Calculated properties

crystal; symmetry; case; method; result
ZrMoGe; Pnma; (001) face, 16.6 Å thick film; r2SCAN+SOC; D(E) averaged from about 0.2 eV below to about 0.2 eV above EF 0.546 states/eV per atom
Y4N3; I4/mmm; (100) face, 7.3 Å thick film; DFT (r2SCAN); D(E) averaged from about 0.2 eV below to about 0.2 eV above EF 0.429 states/eV per atom
SrIrGaO6; P312; -; DFT-PBEsol; "D(E) averaged from about 0.2 eV below to about 0.2 eV above EF 0.686 states/eV per atom; Voigt–Reuss–Hill shear modulus 38.96 GPa; Young's modulus E in the Hill approximation 103.2 GPa; c11 194.3 GPa; c12 103.8 GPa; c13 61.36 GPa"
Ru4Ni3; C2/m; (001) face, 7.6 Å thick film; DFT-PBEsol; D(E) averaged from about 0.2 eV below to about 0.2 eV above EF 1.404 states/eV per atom
V5MnRu4; P4/mmm; -; hybrid DFT (HSE06); D(E) averaged from about 0.2 eV below to about 0.2 eV above EF 0.959 states/eV per atom
CaLa3Pt2; Pmc21; (110) surface, 4.3 Å film; SG4; D(E) averaged from about 0.2 eV below to about 0.2 eV above EF 1.013 states/eV per atom
Pd5Se2; C2/c; (001) face, 8.2 Å thick film; r2SCAN+SOC; D(E) averaged from about 0.2 eV below to about 0.2 eV above EF 0.590 states/eV per atom
HfCrP; Pnma; (001) surface, 7.5 Å film; vdW-DF-cx; "D(E) averaged from about 0.2 eV below to about 0.2 eV above EF 0.722 states/eV per atom; maximum local spin moment 0.010 μB"